Crystal; Space group; Theory; Directionally averaged hole effective mass (harmonic mean) [m_e]
monoclinic CdAg2SiS3Te; Cm, No. 8; r²SCAN; 0.771
triclinic MgLiBO3; P-1, No. 2; optPBE-vdW; 2.441